We ran DFT (r2SCAN) on the hcp Ru(0001) / 7 C atoms per nm² / hcp Ru(0001) junction (listed from the bottom up, close-packed rows parallel) (remark: an idealized interface) and found that its average Bader charge of C atoms in the interlayer is -0.87 e and its minimum C-Ru distance is 2.00 angstrom.